DFT results

1. H/Si(100)-(2×1) (1 H per dimer atom) + HF (0.8 nm⁻²), recoil ejection of SiHF from the surface, COM kick to SiHF along the outward normal, 2 Si-Si bonds to slab, group's Si at depth 1.34 Å from topmost atom, A_cell = 1.18 nm², T = 0 K: HSE06 on r2SCAN geometries (remark: the same calculation in r2SCAN missed its lab check on differences between elements' cohesive energies) energy to remove a neutral SiHF fragment to infinity without any relaxation 4.41 eV
2. bare α-Al2O3(0001), recoil ejection of Al from the surface, kick 25° from the outward normal at a random open azimuth to the Al atom, which has 3 Al-O bonds to the surface and is outermost, 1.37 nm² cell at 0 K: RPBE on r2SCAN geometries (remark: not checked against measurements) unrelaxed removal energy of neutral Al (all atoms fixed) 13.05 eV
3. H-passivated Si0.5Ge0.5(100)-2×1 (one H on every dimer atom) after an uptake of 3.3 HF/nm², recoil ejection of GeH2 from the surface, 1.22 nm² cell, 0 K, initial velocity along the outward normal given to the whole GeH2 unit, which is anchored by 2 Ge-Si bonds and whose Ge sits 3.16 Å below the top atom: RPBE on r2SCAN geometries (remark: not checked against measurements) energy to remove a neutral GeH2 fragment to infinity without any relaxation 3.75 eV
4. initially bare monoclinic HfO2(-111), then modified (O replaced by 2 Br: 0.8 per nm²), recoil ejection of Br from the surface, kick along the outward normal to the Br atom, which has 2 Br-Hf bonds to the surface and lies 0.20 Å below the highest atom, 1.31 nm² cell at 0 K: r2SCAN meta-GGA (remark: not checked against measurements) unrelaxed removal energy of neutral Br (all atoms fixed) 5.16 eV
5. β-Si3N4(0001) covered with OH (6.0 nm⁻²) and NH (6.0 nm⁻²), recoil ejection of N from the surface, nitrogen at a depth of 1.18 Å from the slab's highest atom, attached through 3 N–Si bonds, recoiling perpendicularly outward, 0 K, 1.50 nm² cell: RPBE on r2SCAN geometries (remark: not checked against measurements) unrelaxed removal energy of neutral N (all atoms fixed) 10.93 eV
6. bare Ge(100), with buckled dimers (p(2×2)), recoil ejection of Ge from the surface, kick along the outward normal to the Ge atom, which has 4 Ge-Ge bonds to the surface and lies 1.62 Å below the highest atom, 1.28 nm² cell at 0 K: r2SCAN meta-GGA (remark: this method missed its lab check on differences between elements' cohesive energies) unrelaxed removal energy of neutral Ge (all atoms fixed) 6.61 eV
7. bare (111) face of Al, recoil ejection of Al from the surface, kick 25° from the outward normal at a random open azimuth to the Al atom, which has 9 Al-Al bonds to the surface and is outermost, 0.83 nm² cell at 0 K: RPBE on r2SCAN geometries (remark: the same calculation in r2SCAN missed its lab check on differences between elements' cohesive energies) unrelaxed removal energy of neutral Al (all atoms fixed) 3.64 eV
8. bare (110) face of Cu, recoil ejection of Cu from the surface, kick 25° from the outward normal at a random open azimuth to the Cu atom, which has 7 Cu-Cu bonds to the surface and is outermost, 0.72 nm² cell at 0 K: PBEsol on r2SCAN geometries (remark: the same calculation in r2SCAN missed its lab check on differences between elements' cohesive energies) unrelaxed removal energy of neutral Cu (all atoms fixed) 4.43 eV
9. pristine GaAs(110), recoil ejection of As from the surface, kick 25° from the outward normal at a random open azimuth to the As atom, which has 3 As-Ga bonds to the surface and is outermost, 1.35 nm² cell at 0 K: PBEsol on r2SCAN geometries (remark: not checked against measurements) unrelaxed removal energy of neutral As (all atoms fixed) 5.91 eV
10. initially clean TiN(100) with 16.8 F atoms added per nm², recoil ejection of F from the surface, T = 0 K, cell area A = 0.71 nm², outward recoil ⊥ surface, outermost F bound to 1 surface Ti: r2SCAN meta-GGA (remark: not checked against measurements) unrelaxed removal energy of neutral F (all atoms fixed) 5.58 eV
11. α-quartz SiO2(0001) with 9.7 geminal silanols per nm², recoil ejection of H from the surface, T = 0 K, cell area A = 1.44 nm², outward recoil ⊥ surface, outermost H bound to 1 surface O: PBEsol on r2SCAN geometries (remark: not checked against measurements) unrelaxed removal energy of neutral H (all atoms fixed) 5.95 eV
12. bare (100) face of W, recoil ejection of W from the surface, kick along the outward normal to the W atom, which has 9 W-W bonds to the surface and is outermost, 0.80 nm² cell at 0 K: RPBE on r2SCAN geometries (remark: the same calculation in r2SCAN missed its lab check on differences between elements' cohesive energies; the free atom's calculated spin isn't the real one's) unrelaxed removal energy of neutral W (all atoms fixed) 7.39 eV